DFT-HSE06 gives Cr substituting for Ga in GaN (gallium nitride) (charge +1, spin 1, about C3v symmetry, nucleus: Ga with 4 N at 1.94 to 1.96 Å, 6.07 Å from the atom with the most spin, mean of 6 alike) (remark: the isotropic part lacks core polarization) a gallium-69 hyperfine parameter along the principal axis of weakest coupling of 0.65 MHz, a ⁶⁹Ga principal hyperfine coupling constant (second largest in magnitude) of 0.68 MHz and a ⁶⁹Ga principal hyperfine coupling constant (largest in magnitude) of 0.91 MHz.